In experiments on ScF3 (R-3c), the density is 2.62 g/cm³. Within r2SCAN meta-GGA, rhombohedral ScF3 in R-3c is found to have a ρ of 2.587 g/cc, an average nearest-neighbor distance ⟨dNN⟩ of 2.022 Å, a lattice parameter c of 14.01 Å and a ⟨d⟩ from the Sc site to its 6 NNs of 2.022 Å.
Sb2GaP2As in Cm was studied in GGA-PBE, where its ρ equals 4.256 g/cc, its average nearest-neighbor distance ⟨dNN⟩ equals 2.505 Å, its length of lattice vector a equals 17.84 Å, its b-axis length equals 3.852 Å, its lattice parameter c equals 10.24 Å and its lattice parameter β (conventional cell) equals 93.82 deg.